Simulation summary

| Formula | Symmetry | Functional | Result |
|---|---|---|---|
| BaKNpO4 | I4mm | r²SCAN | μ_0M_s 0.18 T |
| Bi4Se5S | C2/m | r2SCAN+rVV10 | average QTAIM charge of Bi 1.15 e; average QTAIM charge of Se -0.72 e; average QTAIM charge of S -0.97 e |
| YPt10Bi | Pmmm | r²SCAN | volume per atom 18.2 A^3/atom |
| RhSc2 | Fddd | r²SCAN | partial DOS of Sc 3d states at E_F per eV and Sc atom 0.83; partial DOS of Rh 4d states at E_F per eV and Rh atom 0.18 |
| TiZn2In | P4/mmm | r²SCAN | volume per atom 16.5 A^3/atom |
| ScHf3Ni4 | Pm | r²SCAN | imaginary part of the interband dielectric function at 0.5 eV 78; imaginary part of the interband dielectric function at 0.75 eV 53; imaginary part of the interband dielectric function at 1 eV 36; imaginary part of the interband dielectric function at 1.25 eV 29; imaginary part of the interband dielectric function at 1.5 eV 23; imaginary part of the interband dielectric function at 2 eV 22 |
| Ca2PaPuN4 | P2/m | r²SCAN | volume per atom 15.5 A^3/atom |
| Mn4S8Sn | R-3m | HSE | computed bandgap 0.00 eV |